Calculated properties

| compound | symmetry | case | theory | remark | result |
|---|---|---|---|---|---|
| BaSrLu2Se6 | Cm | on the lattice of BaSrSc2Se6 | TASK | - | calculated lowest direct bandgap 2.719 eV |
| Li6PO5I | F-43m | - | DSH | - | calculated lowest direct bandgap 8.598 eV |
| Zn2SnSeS3 | Cm | - | evGW@r²SCAN | - | calculated lowest direct bandgap 3.268 eV |
| NaH3N3C3O3Cl | R3m | -0.75% biaxial strain in the (0001) plane | HLE16 | - | calculated lowest direct bandgap 4.691 eV |
| BaSrCa2P2O | I4mm | +1% uniaxial strain along [001] | r²SCAN+rVV10 | - | calculated lowest direct bandgap 1.113 eV |
| Cd2Zn3STe4 | R3m | - | LDA | doubtful: the gap is so narrow that the bands may be crossed or inverted | calculated lowest direct bandgap 0.064 eV |
| Cs3RbAu2As2 | Pm | on the lattice of Cs3RbAu2Sb2 | revM11 | - | calculated lowest direct bandgap 4.726 eV |
| PdMgF6 | R-3 | on the lattice of PdZnF6 | HSE06 | - | calculated lowest direct bandgap 4.066 eV |
| Sr2Zn3O5 | Immm | - | HISS | - | calculated lowest direct bandgap 3.107 eV; hole effective mass (harmonic mean over directions) 1.200 m_0 |
| In3GaSe4 | R3m | -1.6% uniaxial strain along [11-20] | LDA | - | calculated lowest direct bandgap 0.321 eV |
| Na5H4F | C2/m | - | PBEsol | - | calculated lowest direct bandgap 4.347 eV |
| Zn8S5Te3 | P3m1 | - | HSE06 | - | calculated lowest direct bandgap 1.186 eV |